1. Sc4Mg (I4/mmm): DFT-r2SCAN avg. Bader vol. (Sc) 21.9 Å3, avg. Bader vol. (Mg) 28.0 Å3
2. C7H6S4 (P21/c): r2SCAN+rVV10 avg. Bader vol. (C) 10.0 Å3, avg. Bader vol. (H) 6.4 Å3, avg. Bader vol. (S) 25.5 Å3
3. HgPuRuO6 (C2/c): r2SCAN+U avg. Bader vol. (Hg) 19.4 Å3, avg. Bader vol. (Pu) 15.2 Å3, avg. Bader vol. (Ru) 10.0 Å3, avg. Bader vol. (O) 13.5 Å3
4. ZrSnF6 (Fm-3m): DFT-r2SCAN avg. Bader vol. (Zr) 9.9 Å3, avg. Bader vol. (Sn) 20.7 Å3, avg. Bader vol. (F) 17.8 Å3
5. ordered Ba0.3Sr0.4Ca0.3 (Pm): DFT-r2SCAN avg. Bader vol. (Ba) 54.3 Å3, avg. Bader vol. (Sr) 49.6 Å3, avg. Bader vol. (Ca) 67.5 Å3
6. Hf4Zn2In5 (P2/m): DFT-r2SCAN avg. Bader vol. (Hf) 17.4 Å3, avg. Bader vol. (Zn) 17.5 Å3, avg. Bader vol. (In) 23.9 Å3
7. CeCo4B (P6/mmm): DFT-r2SCAN avg. Bader vol. (Ce) 17.8 Å3, avg. Bader vol. (Co) 12.1 Å3, avg. Bader vol. (B) 7.9 Å3
8. C10H4S4 (C222_1): r2SCAN+rVV10 avg. Bader vol. (C) 10.8 Å3, avg. Bader vol. (H) 6.1 Å3, avg. Bader vol. (S) 25.1 Å3
9. K2CaCu6O2(AsO4)4 (C2): r2SCAN+U avg. Bader vol. (K) 20.9 Å3, avg. Bader vol. (Ca) 12.3 Å3, avg. Bader vol. (Cu) 10.1 Å3, avg. Bader vol. (As) 7.7 Å3, avg. Bader vol. (O) 14.7 Å3
10. Sm3MnAlS7 (P6_3): DFT-r2SCAN avg. Bader vol. (Sm) 17.7 Å3, avg. Bader vol. (Mn) 10.8 Å3, avg. Bader vol. (Al) 4.9 Å3, avg. Bader vol. (S) 27.2 Å3
11. LiH2F3 (Pnma): r2SCAN+rVV10 avg. Bader vol. (Li) 2.9 Å3, avg. Bader vol. (H) 0.8 Å3, avg. Bader vol. (F) 14.4 Å3
12. SrCuIn (P21/m): DFT-r2SCAN avg. Bader vol. (Sr) 24.0 Å3, avg. Bader vol. (Cu) 18.5 Å3, avg. Bader vol. (In) 37.7 Å3
13. Ca4H6O (P4_2/nmc): DFT-r2SCAN avg. Bader vol. (Ca) 13.8 Å3, avg. Bader vol. (O) 20.1 Å3, avg. Bader vol. (H) 13.7 Å3
14. BaPdCuAl5 (Imm2): DFT-r2SCAN avg. Bader vol. (Ba) 25.5 Å3, avg. Bader vol. (Pd) 33.6 Å3, avg. Bader vol. (Cu) 26.5 Å3, avg. Bader vol. (Al) 13.7 Å3
15. TlBiIn2Br6 (P2_1/c): r2SCAN+rVV10 avg. Bader vol. (Tl) 31.9 Å3, avg. Bader vol. (Bi) 21.9 Å3, avg. Bader vol. (In) 30.9 Å3, avg. Bader vol. (Br) 38.1 Å3
16. Y6IrI10 (P-1): r2SCAN+rVV10 avg. Bader vol. (Y) 16.8 Å3, avg. Bader vol. (Ir) 40.8 Å3, avg. Bader vol. (I) 48.1 Å3
17. TlCuBr5 (C2/c): r2SCAN+U+rVV10 avg. Bader vol. (Tl) 22.0 Å3, avg. Bader vol. (Cu) 12.3 Å3, avg. Bader vol. (Br) 36.7 Å3
18. Sc4RhZn2Al (R-3m): DFT-r2SCAN avg. Bader vol. (Sc) 11.7 Å3, avg. Bader vol. (Rh) 28.7 Å3, avg. Bader vol. (Zn) 22.2 Å3, avg. Bader vol. (Al) 25.4 Å3
19. CrRu3P2 (Pmc2_1): DFT-r2SCAN avg. Bader vol. (Cr) 10.2 Å3, avg. Bader vol. (Ru) 14.4 Å3, avg. Bader vol. (P) 12.9 Å3
20. Pd12ZnAl3 (P4/mmm): DFT-r2SCAN avg. Bader vol. (Pd) 16.6 Å3, avg. Bader vol. (Zn) 11.3 Å3, avg. Bader vol. (Al) 7.1 Å3
21. MgSO3·6H2O (R3): r2SCAN+rVV10 avg. Bader vol. (Mg) 4.7 Å3, avg. Bader vol. (H) 1.7 Å3, avg. Bader vol. (S) 15.2 Å3, avg. Bader vol. (O) 17.5 Å3
22. YMgPt2Al2 (P-3m1): DFT-r2SCAN avg. Bader vol. (Y) 15.4 Å3, avg. Bader vol. (Mg) 5.4 Å3, avg. Bader vol. (Pt) 35.4 Å3, avg. Bader vol. (Al) 9.0 Å3
23. CuAu (Imma): DFT-r2SCAN avg. Bader vol. (Cu) 11.1 Å3, avg. Bader vol. (Au) 18.0 Å3
24. Cd(BF4)Br (C2/m): r2SCAN+rVV10 avg. Bader vol. (Cd) 16.6 Å3, avg. Bader vol. (B) 1.0 Å3, avg. Bader vol. (Br) 35.7 Å3, avg. Bader vol. (F) 14.7 Å3
25. C12H8AgF3N2O4S (P-1): r2SCAN+rVV10 avg. Bader vol. (Ag) 20.6 Å3, avg. Bader vol. (C) 9.3 Å3, avg. Bader vol. (O) 17.3 Å3, avg. Bader vol. (N) 13.0 Å3, avg. Bader vol. (H) 5.9 Å3, avg. Bader vol. (S) 4.8 Å3
26. Ba4Pd (I4/mmm): r2SCAN+rVV10 avg. Bader vol. (Ba) 54.0 Å3, avg. Bader vol. (Pd) 46.1 Å3
27. Ba8In6O17 (C2/m): DFT-r2SCAN avg. Bader vol. (Ba) 25.3 Å3, avg. Bader vol. (In) 14.1 Å3, avg. Bader vol. (O) 15.5 Å3
28. Er2CuGe6 (Amm2): DFT-r2SCAN avg. Bader vol. (Er) 16.1 Å3, avg. Bader vol. (Cu) 13.9 Å3, avg. Bader vol. (Ge) 20.8 Å3
29. GdTc4Ge2 (Cmmm): DFT-r2SCAN avg. Bader vol. (Gd) 17.9 Å3, avg. Bader vol. (Tc) 15.9 Å3, avg. Bader vol. (Ge) 19.4 Å3
30. Na4CdGe2Se6 (C2): DFT-r2SCAN avg. Bader vol. (Na) 10.0 Å3, avg. Bader vol. (Cd) 18.7 Å3, avg. Bader vol. (Ge) 16.3 Å3, avg. Bader vol. (Se) 38.4 Å3
31. Mg2Pd9Sn (I4mm): DFT-r2SCAN avg. Bader vol. (Mg) 5.4 Å3, avg. Bader vol. (Pd) 17.8 Å3, avg. Bader vol. (Sn) 15.2 Å3
32. TaFeNiPt (Pmmm): DFT-r2SCAN avg. Bader vol. (Ta) 12.8 Å3, avg. Bader vol. (Fe) 11.2 Å3, avg. Bader vol. (Ni) 11.7 Å3, avg. Bader vol. (Pt) 18.6 Å3